First-principles data

* tetragonal Si5C (I-4m2), substitutional nitrogen on the carbon site (N_C), 1 out of 5: r²SCAN lattice parameter a 3.595 Å, unit-cell parameter c 15.26 Å, doped-site bond distance d_avg, averaged over the 4 nearest neighbours 2.071 Å, change in cell volume per atom -0.168 %
* tetragonal ordered Sn0.25Si0.75 (P-4m2), substitutional bismuth on the tin site (Bi_Sn), with 25% bismuth: r²SCAN lattice parameter a 4.049 Å, unit-cell parameter c 5.770 Å, doped-site bond distance d_avg, averaged over the 4 nearest neighbours 2.674 Å, change in cell volume per atom 1.134 %
* rhombohedral Cu3InO2 (R-3m), substitutional lead on the copper site (Pb_Cu), with 8.33% lead: GGA-PBEsol lattice parameter a 5.957 Å, unit-cell parameter c 9.424 Å, doped-site bond distance d_avg, averaged over the 2 nearest neighbours 2.474 Å, change in cell volume per atom 0.316 %
* SnGe7C4 (Cm), Sb substituting for Ge (site 1 of 7), 1 in 21: GGA-PBEsol lattice parameter a 13.39 Å, unit cell dimension b 3.559 Å, unit-cell parameter c 8.601 Å, doped-site bond distance d_avg, averaged over the 2 nearest neighbours 2.485 Å, change in cell volume per atom 2.779 %